DFT results

We ran rev-vdW-DF2 on CO-precovered Rh(211) (5.6 CO per nm²) with adsorbed RhCl (slab cell with a surface area of 1.07 nm²) and found that its shortest adsorbate-surface Rh-Rh bond length is 2.55 angstrom, its closest Cl(ads)–Rh(surf) contact is 2.42 angstrom and its length of the Rh–Cl bond in the adsorbed state is 2.35 angstrom.